Computed values

With ωB97M-V//r²SCAN+rVV10, we obtain for the reaction N-H* + SiMe3(NMe2) → N-SiMe3* + HNMe2 (first ligand exchange) on amorphous Si3N4 with 4.3 NH2 and 4.3 NH per nm² (lateral cell area of 1.16 nm²) (remark: r2SCAN+rVV10 missed its lab check on barriers; its edge-sharing tetrahedra may be unusually reactive; one patch of a glass that a learned potential made) an activation barrier relative to the adsorbed state of 1.40 eV, an ETS − E(separated reactants) of 0.66 eV, a reverse barrier height with respect to the products in their adsorbed state of 1.66 eV and an energetic span δE, max(Ej − Ei) with state j after state i, desorption included of 1.40 eV.